## transition-state structure for vapor-phase formation of HfCl3 and SiCl(NH2)3 from HfCl4 and Si(NH2)3, doublet path; second reactant: a molecular model of a K centre, which is a threefold Si with an unpaired electron; surface modeled: silicon nitride
ωB97X-D3(BJ) results
remark: another of the model's groups binds in the highest saddle, which may lie too low
net spin population on the first reactant's atoms: 0.65

## gaseous Mo(MeCp)(CO)⁻, triplet, anion of: carbonyl(methylcyclopentadienyl)molybdenum
B2GP-PLYP-D3(BJ)//ωB97X-D3(BJ) results
remark: the singlet is spin-contaminated, so the true gap may differ much; a ground state's spin is unsure; spin-contaminated; an electronic state is unsure
electronic energy of the singlet relative to the triplet: -0.07 eV

## gas-phase reaction Hf(MeCp)2(CH3)2 + cyclo[CH2SiH2CH2SiH2] → Hf(CH2SiH2CH2SiH2CH3)(MeCp)2(CH3), second reactant: a molecular model of a carbosilane ring of two Si; surface modeled: a low-k organosilicate
ωB97X-D3(BJ) results
reaction entropy at 298 K and 1 bar: -171.9 J/(mol K)
zero-point contribution to the reaction enthalpy: 8.8 kJ/mol

## acetylacetone (enol) adsorbed on dried amorphous SiO2, with strained, exposed Si and 1.4 free OH per nm², coverage 0.69 per nm², intact
rev-vdW-DF2//r²SCAN+rVV10 results
remark: the same calculation in r2SCAN+rVV10 missed its lab check; one small patch, and a learned potential made the glass; the surface is metastable, as it has a lower form; at best metastable, as a reacted form is lower in r2SCAN+rVV10
adsorption energy (negative if bound): -1.60 eV

## formation of the CO⁺/Mo(C2H4)⁻ ion pair in electron collisions with free Mo(C2H4)(CO) molecules
ωB97M-V//ωB97X-D3(BJ) results
remark: not checked against measurements; a ground state's spin is unsure; spin-contaminated
thermochemical threshold energy at 0 K: 14.75 eV

## reaction AlH2Br(g) + e⁻ → AlHBr⁺(g) + H(g) + 2e⁻
PBE0-D3(BJ)//ωB97X-D3(BJ) results
remark: not checked against measurements
thermochemical threshold energy at 0 K: 10.73 eV

## amorphous oxide of In and Ga in the atomic ratio 1:5, O atom (bonded to 1 In and 2 Ga at 1.81 to 2.32 Å), undefected host, quenched structure no. 2
r²SCAN with semicore states results
remark: such values missed their lab check; a learned potential made the glass; the sign means little, as η is near 1
quadrupole coupling C_Q of ¹⁷O: 4.30 MHz

## XeF2 adsorbed on TiN(111), with a full layer of O in the places of the next N, coverage 1.08 per nm², intact
rev-vdW-DF2 results
remark: not checked against measurements; an idealized termination; at best metastable, as a reacted form is lower in r2SCAN+rVV10
adsorption energy (negative if bound): -0.23 eV